First-principles data

1. VCoNiSi3 [R3m], +3.6% uniaxial strain along [0001]: r2SCAN cell volume per atom 13 Å³/atom
2. TiHfPbCaO₆ [I4̄, tetragonal], -2% biaxial strain parallel to (110): PET-MAD-S 1.6+D3(BJ) (machine-learned potential) cell volume per atom 12 Å³/atom